Calculated properties

When gaseous InHFCl⁻ (doublet, anion of: chlorofluorohydridoindium) is calculated with ωB97X-D3(BJ), the Hirshfeld spin population on the F atom is 0.05 and the Hirshfeld spin population on the Cl atom is 0.07.

We ran ωB97X-D3(BJ) on gaseous CFBr2I⁺ (doublet, cation of: dibromofluoroiodomethane) and found that its Hirshfeld spin population on the F atom is 0.00, its lowest Hirshfeld spin population among the bromine atoms is 0.00, its maximum Hirshfeld spin population on a single Br atom is 0.34 and its Hirshfeld spin population on the I atom is 0.65.